Calculations on the reaction O-H* + MoOCl4 → O-MoOCl3* + HCl on TiN(111) with θ(O) = 1 at the next N sites and θ(H) = 1/3 on top of the O (0.93 nm² supercell) with optB88-vdW//r2SCAN+rVV10 (remark: not checked against measurements) yield a ΔE, separated reactants → adsorbed products of -1.41 eV, a reaction energy from the separated reactants to the separated products of -0.93 eV and an energy required to desorb the gaseous product of 0.48 eV.
Calculations on the surface reaction Ta((CH₃)₃CN)(NH₃)(ads) → Ta(NH₃)(ads) + (CH₃)₃CN(ads) on N-terminated ε-TaN(101̄1) with rev-vdW-DF2 (remark: this method puts whole depositions too far uphill) yield a surface reaction energy ΔE, each adsorbate in its own cell of -0.01 eV.